First-principles data

formula & space group & case & theory & remark & result \\
\hline
boron monoselenide (BSe) & #166 & +0.8% biaxial strain in the (0001) plane & DFT (LDA) & - & strain energy per atom 1.711 meV atom⁻¹; average in-plane stress (tensile positive) 2.286 GPa \\
GaIn$_2$Y$_2$N$_5$ & #166 & -1.5% biaxial strain in the (10-10) plane & DFT-PBEsol & - & strain energy per atom 5.417 meV atom⁻¹; average in-plane stress (tensile positive) -4.797 GPa \\
Cd$_2$MgSeSTe & #8 & +3% biaxial strain in the (001) plane, other dimensions held & DFT-r2SCAN & - & strain energy per atom 16.44 meV atom⁻¹; average in-plane stress (tensile positive) 2.864 GPa \\
chalcopyrite cadmium silicon phosphide & - & +3.6% uniaxial strain along [110], other dimensions held & DFT-r2SCAN & - & strain energy per atom 11.89 meV atom⁻¹; uniaxial stress (tension positive) 4.801 GPa \\
ordered MgS$_{0.5}$Se$_{0.5}$ & #166 & -3% biaxial strain in the (0001) plane, other dimensions held & DFT-PBEsol & - & strain energy per atom 21.34 meV atom⁻¹; average in-plane stress (tensile positive) -6.034 GPa \\
AlCa$_3$N$_3$ & #123 & +2% uniaxial strain along [001], other dimensions held & PET-OMAD-S (machine-learned potential) & - & strain energy per atom 3.597 meV atom⁻¹; uniaxial stress (tension positive) 3.532 GPa \\
ordered Mg$_{0.25}$Zn$_{0.75}$O & #65 & -1.2% uniaxial strain along [100] & rigid-ion Morse (force field) & - & strain energy per atom 1.188 meV atom⁻¹; uniaxial stress (tension positive) -3.498 GPa \\
magnesium silicide (Mg$_2$Si) & #225 & -2% biaxial strain in the (111) plane & DFT-PBEsol & - & strain energy per atom 7.274 meV atom⁻¹; average in-plane stress (tensile positive) -2.809 GPa \\
PdLaGe$_2$Si & #107 & +2% biaxial strain in the (100) plane & DFT-HSE06 & doubtful & strain energy per atom 8.088 meV atom⁻¹ \\
BeBa$_2$N$_2$ & #139 & +1.5% uniaxial strain along [100] & PBEsol+D3(BJ) & - & strain energy per atom 1.183 meV atom⁻¹; uniaxial stress (tension positive) 1.319 GPa \\
zirconium germanate (ZrGeO$_4$) & #65 & -0.8% biaxial strain in the (010) plane & rigid-ion Morse (force field) & - & strain energy per atom 3.400 meV atom⁻¹; average in-plane stress (tensile positive) -6.273 GPa \\
geikielite (MgTiO3) & R-3 & +2% biaxial strain in the (11-20) plane & DFT (LDA) & - & strain energy per atom 7.634 meV atom⁻¹; average in-plane stress (tensile positive) 5.995 GPa \\